Calculations on substitutional Mg (Mg<sub>Ge</sub>) in germanium-I (at the measured lattice, charge -1, spin 1/2, about Cs symmetry, nucleus: Ge with 4 Ge at 2.45 Å, 3.89 Å from the atom with the most spin) with HSE06 (remark: not fully relaxed; probably depends on the cell's size; sensitive to the k-mesh; the isotropic part lacks core polarization) yield an a<sub>iso</sub>(⁷³Ge) of -2.84 MHz and an anisotropic ⁷³Ge hyperfine coupling constant b (A∥ = a + 2b) of -1.95 MHz.